transition-state theory on optB88-vdW//r2SCAN+rVV10 (no better than guessing on published processes) predicts that the initial uptake of tricarbonyl(cycloheptatriene)molybdenum after the inhibitor acetic acid (100 Pa; a full layer wherever it stays) on bare W(110) versus amorphous Si3N4 with 4.3 NH2 and 4.3 NH per nm² (precursor at 10 Pa) (remark: r2SCAN+rVV10 missed its lab check on sticking probabilities; first steps on ideal surfaces, not a film's selectivity; one patch of a glass that a learned potential made; the slab has a lower form; this approach missed its lab check on selectivity; uptake on Si3N4 is rough; uptake on W(110) is rough) has a log10 of the uptake rate ratio of W(110) to Si3N4 at 150 °C of -3.9, a log10 of the uptake rate ratio of W(110) to Si3N4 at 250 °C of -3.9 and a log10 of the uptake rate ratio of W(110) to Si3N4 at 350 °C of -3.8.
r²SCAN gives an O atom (bonded to 2 Ga and 1 Zn; 2.66 Å from the defect) at interstitial H (charge +1; as a hydroxyl; nearest metals Ga at 2.3 Å, Zn at 2.3 Å, Ga at 2.4 Å, Ga at 2.6 Å and Zn at 2.8 Å) in non-crystalline Ga-Zn oxide of metal composition Ga:Zn = 1:1 (remark: such values missed their lab check; a learned potential made the glass) an oxygen-17 quadrupolar coupling C_Q of 5.86 MHz and an electric-field-gradient (EFG) asymmetry η of 0.27.
HSE06 on r2SCAN geometries predicts that an O atom (bonded to 3 In and 1 Ga; 3.72 Å from the defect) at interstitial H (charge +1; as a hydroxyl; nearest metals In at 2.4 Å, In at 2.8 Å, Zn at 2.8 Å, In at 2.8 Å and In at 2.9 Å) in amorphous In-Ga-Zn-O (In:Ga:Zn = 3:1:1) (remark: such values missed their lab check; a learned potential made the glass) has an oxygen-17 quadrupolar coupling C_Q of -1.20 MHz.
optB88-vdW//rev-vdW-DF2 predicts that Ru(tmm)(CO)3 adsorbed on Ru(0001) precovered with 7.5 NH per nm² (1.59 nm² cell, tmm: trimethylenemethane) (remark: the same calculation in rev-vdW-DF2 missed its lab check on clean surfaces) has an adsorption energy E_ads (negative = bound) of -2.39 eV.